r2SCAN predicts that Eu2LuBe2Si4 in No. 38 has a formation energy of -0.57 eV/atom.

r2SCAN+rVV10 gives RaPtI6 in No. 84 a volume of 41.1 Å³/atom.

r2SCAN+rVV10 gives AuClF in No. 72 a density of 7.00 g/cm³, an energy above competing phases of 60 meV/atom and a cohesive energy of 2.68 eV/atom.

HSE06 gives ZnBe2N2 in P-3m1 a net magnetic moment of 0.00 μB/atom.

PBEsol gives KNi4As3 in No. 123 a calculated band gap of 0.00 eV.

r2SCAN predicts that Ba2P7I in No. 11 has a bulk modulus of 29 GPa.

r2SCAN gives MgTiNi4 in F-43m a volume of 12.4 Å³/atom.

r2SCAN predicts that CoNi in No. 129 has a net magnetic moment of 1.29 μB/atom. In experiments on Co0.5Ni0.5 (alloy, fcc, Fm-3m), the saturation moment per atom is 1.173 μB (298 K).

HSEsol predicts that AgSi2BP4 in No. 82 has a formation energy of -0.10 eV/atom.

r2SCAN predicts that CsTa(PO4)2 in No. 12 has a net magnetic moment of 0.00 μB/atom.

r2SCAN predicts that Re4Os5Pd in No. 38 has a shear modulus of 235 GPa and a Young's modulus of 589 GPa.

PBEsol gives CuHCl2F in No. 62 a density of 3.13 g/cm³ and a states at Fermi level of 0.24 per eV per atom.